Computed values

When Si-alloyed polar Pca2₁ Hf0.5Zr0.5O2 with Si on 6.25% of cation sites (in-plane cell vectors of the polar phase's (001) plane scaled by +2% biaxial strain, own orientation of lowest energy, one special quasi-random Hf15Zr15Si2O64 cell) is calculated with r2SCAN+rVV10, the mean net Bader charge of Si is 3.31 e, the mean net Bader charge of Hf is 2.73 e, the mean net Bader charge of Zr is 2.69 e and the mean net Bader charge of O is -1.37 e. When Hf0.5Zr0.5O2 in the tetragonal P42/nmc phase with 9.38% silicon substitution on the cation sublattice (relaxed lattice parameters and positions (zero stress), one Zr15Hf14Si3O64 SQS, no configurational averaging) is calculated with r2SCAN+rVV10 (remark: the tetragonal cell is distorted, and is tetragonal only on average), the mean net Bader charge of Si is 3.31 e, the mean net Bader charge of Hf is 2.74 e, the mean net Bader charge of Zr is 2.70 e and the mean net Bader charge of O is -1.39 e. We ran r2SCAN+rVV10 on Si-doped antipolar orthorhombic Pbca HfO2 with 9.38% of the cation sites occupied by Si (relaxed lattice parameters and positions (zero stress), one Hf29Si3O64 SQS, no configurational averaging) and found that its mean net Bader charge of Si is 3.29 e, its mean net Bader charge of Hf is 2.73 e and its mean net Bader charge of O is -1.39 e. We ran r2SCAN+rVV10 on tetragonal (P42/nmc) HfO2 with Si on 3.12% of the cation sites and Sn on 3.12% of the cation sites (stress-free, one quasi-random Hf30SiSnO64 cell) (remark: the tetragonal cell is distorted, and is tetragonal only on average) and found that its mean net Bader charge of Si is 3.31 e, its mean net Bader charge of Hf is 2.74 e, its mean net Bader charge of Sn is 2.59 e and its mean net Bader charge of O is -1.38 e. When Si-alloyed polar Pca2₁ Hf0.5Zr0.5O2 with Si on 6.25% of cation sites (relaxed lattice parameters and positions (zero stress), one Hf15Zr15Si2O64 SQS, no configurational averaging) is calculated with r2SCAN+rVV10, the mean net Bader charge of Si is 3.30 e, the mean net Bader charge of Hf is 2.73 e, the mean net Bader charge of Zr is 2.69 e and the mean net Bader charge of O is -1.37 e.